* CuAlTe2 [I-42d], +1.6% uniaxial deformation along [100], cell otherwise fixed: PET-OMat-S (machine-learned potential) ΔE vs. the undeformed cell 1.461 meV/atom, uniaxial stress σ (positive in tension) 1.051 GPa
* C16H4F6P2S2 [P-1]: HSE06+D3 D_calc 1.887 g cm⁻³, mean nearest-neighbor separation 1.337 angstrom, a 3.924 angstrom, b 6.175 angstrom, c 16.13 angstrom, average nearest-neighbor distance at the 2-coordinate P site 1.738 angstrom
* alpha-CF4 [C2/c], at p = 0.5 GPa: DFT (LDA) electron effective mass 1.45 m₀
* CoPt7 [Fm-3m]: EAM (force field) volume per atom 14 Å³ per atom